Calculated properties

## BaCuSbF(100) surface (space group P4/nmm), d$_{slab}$ = 6.8 Å
PBEsol+D3(BJ) results
remark: doubtful: it includes the strain energy of another functional's geometry
surface energy: 1.05 J/m2

## WPb$_2$(0001) surface (space group P6$_2$22), d$_{slab}$ = 7.6 Å
optB86b-vdW results
remark: doubtful: it includes the strain energy of another functional's geometry
surface energy: 0.91 J/m2

## Hg$_2$ZnS$_2$Se(11$\bar{2}$0) surface (space group P3m1), d$_{slab}$ = 4.2 Å
MACE-MPA-0+D3(BJ) (machine-learned potential) results
surface energy: 0.29 J/m2

## Te6O11Br2 (space group Cmcm), Al substituting for Te (3-fold site), 1 in 12
rev-vdW-DF2 results
remark: doubtful: the moment doesn't fit the electron count, so bands are partly filled on this k-mesh
computed widest gap near the Fermi level: 2.672 eV
computed gap between filled and empty levels: 0.000 eV

## HfZrGe2Si2N8 (space group Pm)
DFT (PBEsol) results
remark: doubtful: it includes the strain energy of another functional's geometry
formation energy: -1.00 eV/atom

## MgZn$_2$Se$_3$ (space group P3m1)
HSE06 hybrid DFT results
computed smallest direct gap: 2.646 eV

## bcc gold(001) surface, d$_{slab}$ = 5.0 Å
PET-MAD-S 1.6 (machine-learned potential) results
surface energy: 1.25 J/m2
lab value: Au (Fm-3m): mean surface energy = 1.4 J/m² (solid-vapor)

## In6TeSSe4 (space group Cm), sheet, 1 layer
PBE+D3(BJ) results
hole mass (harmonic mean over directions): 0.301 m_e